compound, symmetry, system, functional, EA [eV]
Cs2Zn2STe2(110) surface, "C2/m, No. 12", 12.4 Å slab, MS0, 1.43